When the platinum impurity atom on the (111) facet of Cu [No. 225] (unreconstructed, with the B step (close-packed, with a triangular microfacet), on the vicinal (332) surface with terraces 11.7 Å wide, one Pt per 7.6 Å of step) is calculated with RPBE on rescaled PBEsol geometries (remark: the same calculation in r2SCAN+rVV10 missed its lab check; the binding is too near zero to tell its sign), the binding energy to the step (from its best terrace site to its best step site, positive if it gathers at steps) is 0.05 eV, the change in the step energy per length (on moving the Pt from the terrace to the step) is -7 meV/Å, the log10 of the ratio of its best step site's occupancy to its best terrace site's (dilute Boltzmann estimate at 25 °C) is 0.9, the log10 of the ratio of its best step site's occupancy to its best terrace site's (dilute Boltzmann estimate at 200 °C) is 0.6 and the log10 of the ratio of its best step site's occupancy to its best terrace site's (dilute Boltzmann estimate at 400 °C) is 0.4. When the tungsten impurity atom on the (111) facet of Ir [No. 225] (unreconstructed, with the B step (close-packed, with a triangular microfacet), on the vicinal (332) surface with terraces 12.5 Å wide, one W per 8.1 Å of step) is calculated with PBEsol (remark: the same calculation in r2SCAN+rVV10 missed its lab check), the binding energy to the step (from its best terrace site to its best step site, positive if it gathers at steps) is 0.44 eV, the change in the step energy per length (on moving the W from the terrace to the step) is -54 meV/Å, the log10 of the ratio of its best step site's occupancy to its best terrace site's (dilute Boltzmann estimate at 25 °C) is 7.4, the log10 of the ratio of its best step site's occupancy to its best terrace site's (dilute Boltzmann estimate at 200 °C) is 4.6 and the log10 of the ratio of its best step site's occupancy to its best terrace site's (dilute Boltzmann estimate at 400 °C) is 3.3. When atomic chlorine adsorbed on the (110) surface of W [No. 229] (unreconstructed, with the step along [1-11], on the vicinal (5 4 -1) surface with terraces 11.6 Å wide, one Cl per 8.2 Å of step) is calculated with PBEsol (remark: the same calculation in r2SCAN+rVV10 missed its lab check), the binding energy to the step (from its best terrace site to its best step site, positive if it gathers at steps) is 0.54 eV, the change in the step energy per length (on moving the Cl from the terrace to the step) is -66 meV/Å, the log10 of the ratio of its best step site's occupancy to its best terrace site's (dilute Boltzmann estimate at 25 °C) is 9.2, the log10 of the ratio of its best step site's occupancy to its best terrace site's (dilute Boltzmann estimate at 200 °C) is 5.8 and the log10 of the ratio of its best step site's occupancy to its best terrace site's (dilute Boltzmann estimate at 400 °C) is 4.1. When the cobalt impurity atom on the (0001) facet of Ru [No. 194] (unreconstructed, with the B step (close-packed, with a triangular microfacet), on the vicinal (01-19) surface with terraces 10.5 Å wide on average, between A and B steps in turn, one Co per 8.1 Å of step) is calculated with RPBE on rescaled PBEsol geometries (remark: the same calculation in r2SCAN+rVV10 missed its lab check), the binding energy to the step (from its best terrace site to its best step site, positive if it gathers at steps) is 0.12 eV, the change in the step energy per length (on moving the Co from the terrace to the step) is -15 meV/Å, the log10 of the ratio of its best step site's occupancy to its best terrace site's (dilute Boltzmann estimate at 25 °C) is 2.1, the log10 of the ratio of its best step site's occupancy to its best terrace site's (dilute Boltzmann estimate at 200 °C) is 1.3 and the log10 of the ratio of its best step site's occupancy to its best terrace site's (dilute Boltzmann estimate at 400 °C) is 0.9. We ran r2SCAN+rVV10 on rescaled PBEsol geometries on adsorbed atomic O on the (110) surface of NiAl [Pm-3m] (unreconstructed, with the step along [1-11], on the vicinal (5 4 -1) surface with terraces 10.5 Å wide, one O per 9.9 Å of step) (remark: this method missed its lab check) and found that its binding energy to the step (from its best terrace site to its best step site, positive if it gathers at steps) is 0.29 eV, its change in the step energy per length (on moving the O from the terrace to the step) is -29 meV/Å, its log10 of the ratio of its best step site's occupancy to its best terrace site's (dilute Boltzmann estimate at 25 °C) is 4.9, its log10 of the ratio of its best step site's occupancy to its best terrace site's (dilute Boltzmann estimate at 200 °C) is 3.1 and its log10 of the ratio of its best step site's occupancy to its best terrace site's (dilute Boltzmann estimate at 400 °C) is 2.2.